Calculated properties

| formula | space group | system | theory | remark | hole effective mass m$_h$* harmonically averaged over directions [m0] |
|---|---|---|---|---|---|
| BiSb5SeTe8 | Cm | sheet, 2 layers | rVV10 | - | 0.213 |
| Cs$_2$BaCd$_2$S$_4$ | C2/m, No. 12 | - | PBEsol | doubtful | 1.549 |